Q: What does r2SCAN+SOC give for Pb<sub>7</sub>Nb<sub>10</sub> (space group P-31m, trigonal)?
A: The energy of formation is 0.21 eV/atom.

Task: estimate the r2SCAN+rVV10 result for MnGeTe<sub>4</sub> (space group C2/m, monoclinic).
Answer: energy of formation -0.18 eV/atom

Q: What does r2SCAN+rVV10 give for PbMoSe3Te (space group Pm) (remark: doubtful: it includes the strain energy of another functional's geometry)?
A: The energy of formation is -0.21 eV/atom.

Q: What does rSCAN give for MgAu<sub>4</sub>Ca<sub>5</sub> (space group P4/mmm, tetragonal) (remark: doubtful: it includes the strain energy of another functional's geometry)?
A: The energy of formation is -0.67 eV/atom.

Task: estimate the r2SCAN result for In<sub>2</sub>Ag<sub>2</sub>Cu (space group P-3m1, trigonal).
Answer: energy of formation 0.03 eV/atom

Q: What does SCAN+rVV10 give for CaLaAuGa (space group P-43m) (remark: doubtful: it includes the strain energy of another functional's geometry)?
A: The energy of formation is -0.76 eV/atom.

Q: What does HSE06 give for Ga<sub>2</sub>Al<sub>2</sub>N<sub>2</sub>PAs (space group Amm2, orthorhombic) (ordered Amm2 structure with 50% unlike-atom pairs) (remark: doubtful: it includes the strain energy of another functional's geometry)?
A: The energy of formation is -0.49 eV/atom.

Q: What does r2SCAN+rVV10 give for NbRu5NiAl5 (space group I-4m2)?
A: The energy of formation is -0.73 eV/atom.